orthorhombic CaIrB [Cmce] / r2SCAN / permittivity at 633 nm (ε1) 1.6 / permittivity at 633 nm (ε2) 11
hexagonal Hf6RuSi2 [P-62m] / r2SCAN / colour CIELAB (L*) 77 / colour CIELAB (a*) 4 / colour CIELAB (b*) 1 / colour CIELAB (C*) 4
triclinic Fe4Ni7Pt [P-1] / r2SCAN / formation energy -0.1 eV/atom
Ni2Ru4Pt3 [C2/m] / r2SCAN / unscreened plasma energy of free electrons 4.08 eV / least unscreened plasma energy over polarisations 3.11 eV / plasmonic quality −ε1/ε2 at 633 nm 0.74 / sunlight absorbed by an opaque piece 22 % / daylight through a 10 nm film 8 % / width of hyperbolic range 0.00 eV
La2Ni4GaAl [P-3m1] / r2SCAN / plasma frequency 4.34 eV / rms Fermi velocity 4.22 ×10⁵ m/s / resistivity times mean free path 12.0 ×10⁻¹⁶ Ω m² / lowest plasma frequency 3.37 eV / highest plasma frequency 4.76 eV / resistivity times mean free path along best axis 10.3 ×10⁻¹⁶ Ω m²
orthorhombic ScIn2 [Pnma] / r2SCAN / states at the Fermi level 0.70 per eV per atom
monoclinic Rb2SrGeBr6 [P21/c] / r2SCAN+rVV10 / band centre from the valence band top (filled shells, Br 4p) -1.68 eV
orthorhombic YSc4Sb5 [Immm] / r2SCAN+rVV10 / colour CIELAB (L*) 72 / colour CIELAB (a*) 1 / colour CIELAB (b*) 0.00 / colour CIELAB (C*) 1
cubic La2Rh6P [Fm-3m] / r2SCAN / plasma frequency 4.12 eV / rms Fermi velocity 3.47 ×10⁵ m/s / resistivity times mean free path 11.1 ×10⁻¹⁶ Ω m² / spin polarisation of current -17 %
orthorhombic Li2AgTcF8 [Cmmm] / r2SCAN / magnetic moment 0.0 μB/atom
orthorhombic PrSn2 [Cmmm] / r2SCAN / resistivity times mean free path along worst axis 26.7 ×10⁻¹⁶ Ω m²
hexagonal Sc2RuIn3 [P63/mmc] / r2SCAN / reflectance (450 nm) 52 % / reflectance (550 nm) 53 % / reflectance (633 nm) 55 % / reflectance (650 nm) 55 %